At the r²SCAN level, a Ga atom (bonded to 5 O at 1.85 to 2.22 Å) in amorphous oxide of Ga and Zn in the atomic ratio 5:1 (pristine structure from quench run 5) (remark: such values missed their lab check; a learned potential made the glass) shows a quadrupole coupling C_Q of ⁷¹Ga of 22.4 MHz and a field-gradient asymmetry η of 0.70. According to LAK on r2SCAN geometries, a Ga atom (bonded to 4 O; to 5 O without the defect; 2.44 Å from the defect) at an O vacancy (charge +2; the missing O was bonded to 1 In and 2 Ga; nearest metals Ga at 2.2 Å, Ga at 2.4 Å, Ga at 2.8 Å, Ga at 2.8 Å and In at 2.9 Å) in amorphous In-Ga oxide (In:Ga = 1:5) (remark: such values missed their lab check; a learned potential made the glass) has a quadrupole coupling C_Q of ⁷¹Ga of -15.8 MHz. According to HSE06 on r2SCAN geometries, a Ga atom (bonded to 4 O; 2.75 Å from the defect) at interstitial H (charge +1; as a hydroxyl; nearest metals Ga at 2.5 Å, Ga at 2.6 Å, Ga at 2.7 Å, Zn at 2.9 Å and Ga at 2.9 Å) in amorphous oxide of Ga and Zn in the atomic ratio 2:1 (remark: such values missed their lab check; a learned potential made the glass; includes a lasting rearrangement of the glass) has a quadrupole coupling C_Q of ⁷¹Ga of 7.4 MHz. At the HSE06 on r2SCAN geometries level, a Ga atom (bonded to 4 O; 3.46 Å from the defect) at an O vacancy holding two H (charge +2; as one H on metal and a hydroxyl; the missing O was bonded to 2 Ga and 1 Zn; nearest metals Ga at 1.5 Å, Zn at 2.4 Å, Ga at 2.5 Å, Zn at 3.1 Å and Zn at 3.3 Å) in amorphous oxide of Ga and Zn in the atomic ratio 1:1 (remark: such values missed their lab check; a learned potential made the glass) shows a quadrupole coupling C_Q of ⁷¹Ga of -13.7 MHz.